Computed values

Calculations on vacancy-assisted Au migration in HfC (space group Fm-3m, No. 225) (occupying the C lattice site, associated with a missing C atom) with DFT (r2SCAN) yield a Bader charge of Au (at the transition state) of -1.05 e, a magnetic moment of Au (at the transition state) of 0 μB, a relaxation volume (at the transition state) of 23.8 Å³, a shortest Au-C distance (at the transition state) of 2.30 Å and a shortest Au-Hf distance (at the transition state) of 2.55 Å.

With harmonic transition-state theory on r2SCAN+rVV10//rev-vdW-DF2, we obtain for (CH3)2NNH2* dissociation to CH3N(CH2)NH2* and H* on the Ir(111) surface with 1.9 preadsorbed EtCp ligands per nm² (supercell area of 1.61 nm²) (remark: the same calculation in rev-vdW-DF2 missed its lab check on clean surfaces' barriers; any barrier to entering the layer is left out; may be too fast, as any rise to the separated fragments isn't counted) a log10 of the reaction probability per collision from the gas (300 °C, if the layer doesn't block it) of 0.0.

Calculations on the Pt_Si defect in 4H-SiC (4H polytype, charge +1, spin 1/2, on the hexagonal site of Si, about Cs symmetry, nucleus: C with 4 Si at 1.87 to 1.89 Å, 4.77 Å from the atom with the most spin, mean of 2 alike) with hybrid DFT (HSE06) yield an isotropic ¹³C hyperfine coupling a of 12.6 MHz, an axial ¹³C hyperfine coupling b (A∥ = a + 2b) of 1.90 MHz, a net spin on the atom (in its Voronoi cell) of 0.019 electrons, a net s spin on the atom (in its PAW sphere) of 0.002 electrons and a net p spin on the atom (in its PAW sphere) of 0.010 electrons.

With harmonic transition-state theory on optB88-vdW//rev-vdW-DF2, we obtain for CO2* → CO* + O* on Ru(10-15) at a CO precoverage of 8.9 nm⁻² (supercell area of 1.35 nm²) (remark: the same calculation in rev-vdW-DF2 missed its lab check on clean surfaces' barriers; the layer rearranges into a higher form than its reference, and a lower one may exist; the search may have missed a lower arrangement of the layer) a log10 of the forward rate constant in s⁻¹ (200 °C) of 6.0, a log10 of the forward rate constant in s⁻¹ (300 °C) of 7.3, a log10 of the forward rate constant in s⁻¹ (400 °C) of 8.2 and a log10 of the backward rate constant in s⁻¹ (300 °C, per site at unit coverages) of 3.8.

Calculations on a nearest-neighbor Al_Hf–Al_Hf pair in baddeleyite-type HfO2 (minimum-energy configuration at every charge state) with hybrid DFT (HSE06) (remark: not checked against measurements) yield a lowest principal value of the elastic dipole (positive if it expands the crystal) (charge 0) of -28.7 eV, a middle principal value of the elastic dipole (positive if it expands the crystal) (charge 0) of -11.8 eV and a highest principal value of the elastic dipole (positive if it expands the crystal) (charge 0) of -0.4 eV.

With hybrid DFT (HSE06), we obtain for interstitial C near the interface of SiO2 on 4H-SiC(1-100) (0.9 Å into the 4H-SiC from interface 1, bonded to 3 C at charge +2, bonded to 3 C + 1 Si at charge -2) (remark: one site in one model; the defect moves or rebonds away from this site) a net spin moment (charge state 0) of 0.00 μB, a length of the C atom's shortest bond, to C (charge state 0) of 1.412 Å and an intrinsic atomic orbital (IAO) charge of the C atom (charge state 0) of 0.12 e.

Calculations on an isolated Na atom adsorbed on diamond(111) capped by a full monolayer of H, one per top C atom with rev-vdW-DF2 (remark: the same calculation in r2SCAN+rVV10 missed its lab check on metal adatoms) yield an adsorption energy from the free atom (negative if bound) of -0.156 eV.

With DFT (r2SCAN), we obtain for an O atom (bonded to 2 In and 2 Zn; 2.80 Å from the defect) at an O vacancy (charge 0; the missing O was bonded to 2 In, 1 Ga and 1 Zn; nearest metals In at 1.7 Å, In at 1.9 Å, Zn at 2.6 Å, Ga at 3.2 Å and Ga at 3.3 Å) in In-Ga-Zn oxide (amorphous, 5:1:3 metal atomic ratio) (remark: not checked against measurements; a learned potential made the glass; with the core hole its sign may differ) an initial-state O 1s binding-energy shift (relative to its element's mean in the defect-free film) of 0.08 eV and an initial-state O 1s binding-energy shift (relative to the same atom without the defect) of -0.08 eV.

Calculations on one impact of a neutral 25 eV Kr atom on bare TiN(100) (incident along the normal, aimed at a point 0.1 Å from the highest Ti atom, on a line that passes 0.10 Å from Ti 0.2 Å below the top and 0.10 Å from N 2.2 Å below the top, slab at 0 K, depths below the host's highest atom, negative above it) with r2SCAN molecular dynamics (remark: one trajectory, not a mean) yield a kinetic energy of the projectile (at 77.2 fs) of 0.32 eV, a kinetic energy of the projectile (at 110.7 fs) of 3.33 eV, a kinetic energy of the projectile (at 131.1 fs) of 5.57 eV, a kinetic energy of the projectile (at 148 fs) of 5.91 eV, a kinetic energy of the projectile (at 185.3 fs) of 5.93 eV and a kinetic energy of the projectile (at 202.2 fs) of 5.91 eV.

Calculations on Fe on Bi's site in rhombohedral Bi2Se3 (space group R-3m) with hybrid DFT (HSE06) (remark: this method missed its lab check on levels) yield a zero phonon line (electron capture at charge 0) of 0.60 eV, a relaxation energy (electron capture at charge 0) of 0.26 eV, a mean phonon energy (electron capture at charge 0) of 18 meV, a lower bound on the Huang Rhys factor (electron capture at charge 0) of 14.3, a classical barrier to nonradiative capture (electron capture at charge 0) of 0.12 eV and an emission peak if radiative (electron capture at charge 0) of 0.35 eV.

Calculations on the reaction CH3CHCH2* → CH2CHCH2* + H* on Si-terminated PtSi(011) (axes b < a < c) precovered with 15.8 Si per nm² (1.58 nm² cell) with r2SCAN+rVV10//rev-vdW-DF2 (remark: not checked against measurements; the surface itself rearranges; the layer rearranges into a lower form than its reference; an adsorbed state may be short-lived; the search may have missed a lower arrangement of the layer) yield a reaction energy (each species adsorbed separately) of 0.21 eV.

With HSE06 on r2SCAN geometries, we obtain for a Zn atom (bonded to 4 O; 3.34 Å from the defect) at an O vacancy (charge 0; the missing O was bonded to 1 Ga and 3 Zn; nearest metals Ga at 1.5 Å, Zn at 1.6 Å, Zn at 2.7 Å, Zn at 2.8 Å and Zn at 3.1 Å) in amorphous gallium zinc oxide with an atomic Ga:Zn ratio of 1:5 (remark: such values missed their lab check; a learned potential made the glass) a quadrupole coupling C_Q of ⁶⁷Zn of -17.8 MHz.

With hybrid DFT (HSE06), we obtain for a nearest-neighbor Si_Ga–Cd_Ga pair in wurtzite GaN (space group P63mc, No. 186) (charge +1, spin 1/2, about C1 symmetry, nucleus: N with 3 Ga at 1.90 to 1.93 Å and 1 Cd at 2.13 Å, 3.53 Å from the atom with the most spin) an isotropic ¹⁴N hyperfine coupling a of 2.62 MHz, an axial ¹⁴N hyperfine coupling b (A∥ = a + 2b) of 3.92 MHz, a quadrupole coupling eQVzz/h of ¹⁴N of 0.58 MHz, a field-gradient asymmetry η of 0.62, a net spin on the atom (in its Voronoi cell) of 0.074 electrons and a net s spin on the atom (in its PAW sphere) of 0.002 electrons.

With harmonic transition-state theory on RPBE//rev-vdW-DF2, we obtain for *Al(CH3)2Cl decomposition to *Al(CH3)Cl + *CH3 over the Al-terminated (110) facet of Al3Ti already covered by 8.6 Br adatoms per nm² (supercell area of 1.4 nm²) (remark: the surface itself rearranges; the layer rearranges into a lower form than its reference; the layer has a lower arrangement that the search missed; counts from the reactant's rearranged layer; the top may be too high, as its layer is in a higher form than the reactant's; may include a further rebuilding of the surface; a lower path, on which other bonds change too, may exist; only an estimate, as no saddle converged; may be too fast, as any rise to the separated fragments isn't counted; the reactant is unbound in this method, so this means little) a log10 of the forward rate constant in s⁻¹ (200 °C) of -45.2, a log10 of the forward rate constant in s⁻¹ (300 °C) of -35.3 and a log10 of the forward rate constant in s⁻¹ (400 °C) of -28.4.

Calculations on an ordered monolayer of the phosphonic acid C6H7O3P (R-PO(OH)2 → RPO3H* + ½ H2, R = phenyl) on pristine Cu(110) (surface density 4.46 molecules per nm², 2 in each cell) with r2SCAN+rVV10 on rev-vdW-DF2 geometries (remark: not checked against measurements; a thicker slab binds a little more weakly; a proton has passed between the heads, so the equation gives their average form) yield a reaction energy per molecule (from the uncoated surface and the gas, negative if favourable) of -2.55 eV.

With DFT (r2SCAN), we obtain for the Li_i defect in rutile SnO2 (charge state +1) a distance from Li to O (the 4 nearest O) of 1.85 Å, a stretching force constant between Li and O (the 4 nearest O) of 3.9 eV/Å², a distance from Li to Sn (the 4 nearest Sn) of 2.64 Å and a stretching force constant between Li and Sn (the 4 nearest Sn) of 3.4 eV/Å².

Calculations on a nearest-neighbor v_O–F_O pair in zircon-type ZrSiO4 (charge state +3) with DFT (r2SCAN) yield a Bader charge of O (one atom 3.9 Å from the defect's centre) of -1.49 e, a Bader charge of O (one atom 4.0 Å from the defect's centre) of -1.47 e and a Bader charge of Zr (one atom 4.9 Å from the defect's centre) of 2.72 e.

Calculations on a nearest-neighbor v_Ga–Cd_Ga pair in zinc-blende GaP (space group F-43m, No. 216) (charge state -2) with DFT (r2SCAN) yield a Bader charge of Ga (mean over 2 atoms 4.2 Å from the defect's centre) of 0.77 e, a Bader charge of P (one atom 4.2 Å from the defect's centre) of -0.80 e, a Bader charge of Ga (mean over 2 atoms 4.9 Å from the defect's centre) of 0.77 e and a Bader charge of Ga (one atom 5.3 Å from the defect's centre) of 0.79 e.

Calculations on aniline adsorbed on Si(111), with one F on each top Si atom (0.87 intact molecules per nm²) with r2SCAN+rVV10 (remark: the gap nearly closes, so it's sensitive to the cell and method; an idealized termination) yield a shortest nonbonded distance from adsorbate N to surface F of 2.83 Å.

With r2SCAN+rVV10//rev-vdW-DF2, we obtain for the reaction MoCp(CO)2(NO)* + H* → Mo(CO)2(NO)* + CpH* on Mo(321) precovered with 10.8 H per nm² (1.67 nm² cell) (remark: the same calculation in rev-vdW-DF2 missed its lab check on clean surfaces' barriers; the layer rearranges into a higher form than its reference, and a lower one may exist; only an estimate, as no saddle converged; the clean surface's cell may differ in width; the clean surface's value is doubtful; further bonds break past the saddle) an energy of the transition state less that on the clean surface, both relative to the gas of 3.63 eV.

With hybrid DFT (HSE06), we obtain for defect complex of an oxygen vacancy and an added nitrogen atom near the a-Al2O3/a-InGaZnO4 heterointerface (6.4 Å into the a-InGaZnO4 from interface 1) (remark: one site in one model; the passivant doesn't stay bonded at the defect; includes a wider rearrangement of the stack; an unsure charge correction; its depth differs with its charge; this method missed its lab check) a transition level above valence band of amorphous InGaZnO4 (+5/+3) of 1.33 eV.

Calculations on the band of the Hf-S stretch of SH bonded to Hf (mixed with the torsion of SH bonded to Hf; one mode per cell) at the reacting site after the step O-HfI3* + H2S → O-HfI2(SH)* + HI (earlier: HfI4 binds at O-H and loses I as HI) on α-cristobalite SiO2(101) with a single-silanol density of 4.9 nm⁻² (1.6 nm² surface cell) with DFT (PBEsol) (remark: such values missed their lab check in r2SCAN+rVV10; the product may have lower forms; less sure, as it couples to atoms that were held) yield a harmonic wavenumber of 331 cm-1.

With PBE0-D3(BJ)//ωB97X-D3(BJ), we obtain for the gas-phase dissociative ionization e⁻ + Zr(SiMe3)(OMe)3 → Zr(SiMe3)(OMe)2 + OCH3⁺ (rearranged) + 2 e⁻ (remark: not checked against measurements) a thermochemical threshold energy at 0 K of 12.38 eV.

With hybrid DFT (HSE06), we obtain for near-interface In_Hf in an a-HfO2/a-In2O3 stack (6-coordinated site (all O) in amorphous HfO2, 0.4 Å away from interface 1) (remark: one site in one model) a net spin moment (charge state 0) of 1 μB, a length of the In atom's shortest bond, to O (charge state 0) of 2.098 Å, an intrinsic atomic orbital (IAO) charge of the In atom (charge state 0) of 1.23 e and a largest Hirshfeld spin of one atom, on O (charge state 0) of 0.58 μB.